DFT results

## gaseous GaFBr, name: bromofluorogallium
ωB97M-V//ωB97X-D3(BJ) results
remark: not checked against measurements
vertical ionisation energy (VIE): 9.53 eV
adiabatic ionization energy: 8.43 eV
EA_vert: 2.48 eV
adiabatic electron affinity EA_ad: 3.08 eV
E(neutral) − E(anion) at the anion's equilibrium geometry: 3.56 eV

## H2S adsorbed on α-cristobalite SiO2(101) with 2.4 OSiMe3 and 2.4 OH per nm², coverage 0.61 per nm², intact
r2SCAN+rVV10 results
remark: one of several forms of this termination
net charge of the adsorbed species by Bader partitioning: 0.03 e
vacuum level shift ΔE_vac due to adsorption: 0.03 eV

## isolated slab with 8 metal-atom layers built from bulk ferroelectric Pca21 Hf0.5Zr0.5O2 in the (101) orientation, polar axis c, Hf and Zr in alternate planes, with 1 × (O²⁻ added on the positive face and O²⁻ taken off on the negative face) per 37 Å² cell
r2SCAN+rVV10 results
remark: not checked against measurements; it may have no barrier to the lower form; only metastable; the k-mesh can miss a band edge
electron affinity E_vac − EC (bulk EC, surface with positive bound polarization charge): 3.03 eV
electron affinity of the P− face measured from the bulk EC: 0.60 eV

## N_O in amorphous In-Ga-Zn-O (In:Ga:Zn = 1:4:1), for EF at the conduction band minimum and ½N2 and ½O2 reservoirs, at the oxygen site formerly bound to gallium at 1.80, 1.81 and 2.03 Å
DD-PBE0 results
remark: a learned potential made the glass; not checked against measurements, and a related check on crystals missed; a single hole may be bound too weakly; one site in one model
defect formation energy, q = 0: 4.72 eV

## TiN(111) slab capped by a complete O plane in place of the next N plane, with one O–H bond per three capping O atoms, S atom (in F4S, which has no bond to the surface; bonded to 4 F) of reacted SF6 (split into F4S (with no bond to the surface) and 2 × F (on Ti)), adsorbate coverage of 1.08 per nm²
r2SCAN on r2SCAN+rVV10 geometries results
remark: an idealized termination; other products may be lower; a charge-transfer final state, so the main line may lie higher
QTAIM charge of S in the presence of the core hole, including the hole's charge: 1.86 e
extra electrons in the adsorbate's Bader volumes with the core hole relative to the ground state (overestimate of charge transfer): 1.01

## amorphous InGaZnO_x (In/Ga/Zn molar ratio 1/1/4), Ga atom (with a share of the trapped electrons; neighbours O at 1.81, 1.87 and 1.88 Å; nearest metal Ga at 2.71 Å; 1.64 Å from the defect) at an O vacancy (charge 0; the missing O was bonded to 2 Ga and 1 Zn; nearest metals Ga at 1.4 Å, Ga at 1.6 Å, Zn at 1.7 Å, Ga at 3.1 Å and Ga at 3.5 Å)
LAK ΔSCF on r2SCAN geometries results
remark: not checked against measurements; a learned potential made the glass
Ga 2p core-level binding energy shift relative to the Ga average in the defect-free film: -0.23 eV

## isolated Ga⁰–Ge⁰ atom pair, pair energy minus the sum of the isolated-atom energies, lowest state found
scalar-relativistic PBE0 results
remark: not checked against measurements
V(r = 0.6 Å): 865.5 eV
V(r = 0.7 Å): 506.1 eV
V(r = 0.8 Å): 296.8 eV
V(r = 0.9 Å): 171.7 eV
V(r = 1 Å): 102.8 eV
V(r = 1.1 Å): 63.43 eV

## bare (110) face of tungsten, reaction Mo(NMe2)4 → C8H23MoN4* + H* (by C-H scission; Mo(NMe2)4 = tetrakis(dimethylamido)molybdenum), lateral cell area 1.13 nm², under 10 Pa of gas
transition-state theory on rev-vdW-DF2//r2SCAN+rVV10 results
remark: this method missed its lab check on sticking probabilities; a lower, reacted state exists; other bonds change too; the adsorbed molecule has a nearly broken bond; with estimated vibrations
log10 of the site-normalised net rate (s⁻¹) at 150 °C, parallel reactions not considered: 4.2
log10 of the site-normalised net rate (s⁻¹) at 250 °C, parallel reactions not considered: 4.1
log10 of the site-normalised net rate (s⁻¹) at 350 °C, parallel reactions not considered: 4.1
log10 of the site-normalised net rate (s⁻¹) at 450 °C, parallel reactions not considered: 4.1